Calculated properties

Hf2KO6Y (space group Amm2, orthorhombic); DFT (PBEsol) (remark: doubtful); electron effective mass m*: 1.10 m_e
AlB2-type B2Mg (space group P6/mmm, hexagonal), +1.5% [1-100] uniaxial strain; DFT (r2SCAN) (remark: without LO-TO splitting); top zone-centre optical mode: 706 cm^-1
Ga4N3P (space group P-43m, cubic); DFT (PBEsol); mean atomic volume: 13.3 Å³ per atom
Ag9AuInSn (space group P4mm, tetragonal), -2% [001] uniaxial strain; DFT (r2SCAN); mean lateral strain ε_lat: 0.822 %